Computed values

crystal & space group & system & theory & result & experiment \\
\hline
wurtzite CdSe & P63mc & (11-20) surface, 4.3 Å film & HSE06@PBE & theoretical band-gap energy 2.97 eV & bulk CdSe (hexagonal, P63mc): band gap = 1.74 eV \\
PdNiGeSi & Pmn2$_1$, orthorhombic & (100)-oriented surface, t$_{film}$ = 5.0 Å & PBE & surface energy 1.18 J m⁻² & - \\